optB88-vdW gives CdNa₂Cs₂P₂ (R-3m) (remark: doubtful) a hole mass (harmonic mean over directions) of 1.825 m_e.

DFT (PBEsol) gives Cd₇S₆Se (R3m) a hole mass (harmonic mean over directions) of 0.342 m_e, a shear modulus (Hill average) of 17.27 GPa, a Young's modulus (Hill average) of 47.27 GPa, an elastic constant C11 of 88.70 GPa and an elastic constant C12 of 48.02 GPa.

DFT (PBEsol) gives Cd₂RbCsP₂ (P-3m1) a hole mass (harmonic mean over directions) of 0.077 m_e, a shear modulus (Hill average) of 20.44 GPa, a Young's modulus (Hill average) of 50.65 GPa, an elastic constant C11 of 87.93 GPa and an elastic constant C12 of 32.50 GPa.

DFT (PBEsol) predicts that ZnNiO2 (Pmmm) (remark: doubtful) has a hole mass (harmonic mean over directions) of 1.479 m_e.